Calculations on Hg3SSe2 (P3m1) with HISS yield a calculated smallest direct gap of 0.325 eV.
Calculations on BaRhSnGe2 (No. 107) with PBEsol+DMFT yield a largest lasting moment of a d shell in the paramagnet of 0.000 μB, a largest instantaneous moment of a d shell of 1.134 μB and a mass enhancement of the quasiparticles of 1.034.
With GW (G0W0 from HSE06), we obtain for ordered Ge0.75Si0.25 (No. 160) (biaxially strained by +2% in the (0001) plane) a calculated smallest direct gap of 0.793 eV.
With MS2, we obtain for Sc2InAlC (No. 123) (remark: doubtful: it includes the strain energy of another functional's geometry) a formation energy of -0.6 eV/atom.
With HSE06, we obtain for ordered CsO4I0.5Br0.5 (No. 119) (biaxially strained by +1% in the (001) plane) a calculated smallest direct gap of 4.643 eV.
With r²SCAN, we obtain for ordered GeS0.4Se0.6 (No. 139) a lowest optical phonon at the zone centre (negative if imaginary) of -142.5 cm⁻¹.
With r²SCAN, we obtain for Zr4CN3 (No. 166) (pressurized to 6 GPa) a lowest optical phonon at the zone centre (negative if imaginary) of 127.9 cm⁻¹.
Calculations on BaMg6Al2 (No. 123) with AM05 yield a volume of 25 Å³/atom.